DFT results

Mo8CP3 (space group P422) by PET-OMat-S (machine-learned potential) => shear modulus (VRH average) 63.18 GPa, Young's modulus (Voigt–Reuss–Hill average) 174.1 GPa, ω_max(Γ) of the simulation cell 428.9 cm-1, excess enthalpy over a mechanical mixture of I4/mcm Mo2P and I4/mcm Mo2C 52.95 meV/atom, Poisson's ratio (Hill) 0.377, polycrystalline longitudinal sound velocity 6.037 km/s
orthorhombic Ti-Re-Pd-Cu compound TiRe3Pd10Cu2 (space group Pmmm) by SevenNet-l3i5 (machine-learned potential) => shear modulus (VRH average) 51.01 GPa, Young's modulus (Voigt–Reuss–Hill average) 140.4 GPa, ω_max(Γ) of the simulation cell 221.1 cm-1, excess enthalpy over a mechanical mixture of I4/mmm Ti2Pd5Cu and I4/mmm Re2Pd5Cu -13.31 meV/atom, Poisson's ratio (Hill) 0.376, polycrystalline longitudinal sound velocity 4.530 km/s
Ca3Mg4La (space group P4/mmm) by MACE-MPA-0 (machine-learned potential) => shear modulus (VRH average) 16.52 GPa, Young's modulus (Voigt–Reuss–Hill average) 41.21 GPa, elastic modulus C11 38.96 GPa, elastic modulus C12 21.95 GPa, elastic modulus C13 21.49 GPa, elastic modulus C33 36.95 GPa
tetragonal lanthanum palladium manganese germanide (LaPdMnGe2) (space group I-4m2) by SevenNet-l3i5 (machine-learned potential) => shear modulus (VRH average) 28.83 GPa, Young's modulus (Voigt–Reuss–Hill average) 77.32 GPa, elastic modulus C11 123.4 GPa, elastic modulus C12 55.36 GPa, elastic modulus C13 69.13 GPa, elastic modulus C33 96.88 GPa
tetragonal Cr-Rh-Co compound CrRh2Co (space group I4/mmm) by PET-OMat-S (machine-learned potential) => shear modulus (VRH average) 124.4 GPa, Young's modulus (Voigt–Reuss–Hill average) 278.0 GPa, elastic modulus C11 223.3 GPa, elastic modulus C12 63.21 GPa, elastic modulus C13 66.97 GPa, elastic modulus C33 251.4 GPa
InGa3Al2P6 (space group Pmm2) by MACE-MPA-0+D3(BJ) (machine-learned potential) => shear modulus (VRH average) 39.90 GPa, Young's modulus (Voigt–Reuss–Hill average) 104.0 GPa, Poisson's ratio (Hill) 0.303, empirically estimated Vickers hardness 6.025 GPa
rhombohedral indium gallium arsenide (In6GaAs7) (space group R3m) by PET-OMat-S (machine-learned potential) => shear modulus (VRH average) 26.50 GPa, Young's modulus (Voigt–Reuss–Hill average) 67.32 GPa, elastic modulus C11 88.39 GPa, elastic modulus C12 30.48 GPa, elastic modulus C13 25.99 GPa, elastic modulus C33 97.92 GPa
hexagonal iron indium gallium boride (Fe6InGaB) (space group P-6) by PET-OMat-S (machine-learned potential) => shear modulus (VRH average) 53.01 GPa, Young's modulus (Voigt–Reuss–Hill average) 138.3 GPa, ω_max(Γ) of the simulation cell 565.4 cm-1, Poisson's ratio (Hill) 0.304, polycrystalline longitudinal sound velocity 4.896 km/s, transverse sound velocity vt of the polycrystalline aggregate 2.598 km/s
Au4Ag2Cd2Sn (space group C2/m) by PET-OMat-S (machine-learned potential) => shear modulus (VRH average) 18.47 GPa, Young's modulus (Voigt–Reuss–Hill average) 51.57 GPa, ω_max(Γ) of the simulation cell 150.6 cm-1, Poisson's ratio (Hill) 0.396, polycrystalline longitudinal sound velocity 2.929 km/s, transverse sound velocity vt of the polycrystalline aggregate 1.215 km/s
monoclinic ordered Hf2.5Ti0.5MoN4 (space group P2/m) by PET-OMat-S (machine-learned potential) => shear modulus (VRH average) 110.1 GPa, Young's modulus (Voigt–Reuss–Hill average) 290.8 GPa, ω_max(Γ) of the simulation cell 551.5 cm-1, Poisson's ratio (Hill) 0.320, polycrystalline longitudinal sound velocity 5.978 km/s, transverse sound velocity vt of the polycrystalline aggregate 3.073 km/s
Sr3Ni3Ga4 (space group R3m) by PET-OMat-S (machine-learned potential) => shear modulus (VRH average) 24.42 GPa, Young's modulus (Voigt–Reuss–Hill average) 63.99 GPa, elastic modulus C11 93.03 GPa, elastic modulus C12 41.90 GPa, elastic modulus C13 40.63 GPa, elastic modulus C33 75.66 GPa
monoclinic Au-In compound Au8In (space group C2/m) by PET-MAD-S 1.6 (machine-learned potential) => shear modulus (VRH average) 17.69 GPa, Young's modulus (Voigt–Reuss–Hill average) 50.38 GPa, Poisson's ratio (Hill) 0.424, polycrystalline longitudinal sound velocity 2.801 km/s, transverse sound velocity vt of the polycrystalline aggregate 1.016 km/s, ΘD (elastic) 130.6 K
trigonal cobalt platinum nickel silicide (Co3Pt2NiSi3) (space group P3m1) by SevenNet-0 (machine-learned potential) => shear modulus (VRH average) 42.13 GPa, Young's modulus (Voigt–Reuss–Hill average) 117.4 GPa, elastic modulus C11 239.4 GPa, elastic modulus C12 151.4 GPa, elastic modulus C13 156.9 GPa, elastic modulus C33 243.4 GPa
tetragonal lithium barium bismuth antimonide (Li4Ba4BiSb3) (space group I4mm) by SevenNet-0 (machine-learned potential) => shear modulus (VRH average) 15.52 GPa, Young's modulus (Voigt–Reuss–Hill average) 40.27 GPa, ω_max(Γ) of the simulation cell 272.9 cm-1, excess enthalpy over a mechanical mixture of P4/nmm LiBaBi and P4/nmm LiBaSb 1.571 meV/atom, Poisson's ratio (Hill) 0.297, polycrystalline longitudinal sound velocity 3.259 km/s
monoclinic ordered BaSn0.5Ge0.5O3 (space group P21) by SevenNet-0+D3(BJ) (machine-learned potential) => shear modulus (VRH average) 26.43 GPa, Young's modulus (Voigt–Reuss–Hill average) 68.05 GPa, ω_max(Γ) of the simulation cell 746.3 cm-1, excess enthalpy over a mechanical mixture of P212121 BaGeO3 and P212121 BaSnO3 16.80 meV/atom, Poisson's ratio (Hill) 0.287, polycrystalline longitudinal sound velocity 4.141 km/s
rhombohedral ordered Rb1.5KLi0.5Bi (space group R-3m) by PBEsol => shear modulus (VRH average) 5.48 GPa, Young's modulus (Voigt–Reuss–Hill average) 14.23 GPa, elastic modulus C11 25.13 GPa, elastic modulus C12 8.99 GPa, elastic modulus C13 2.41 GPa, elastic modulus C33 27.62 GPa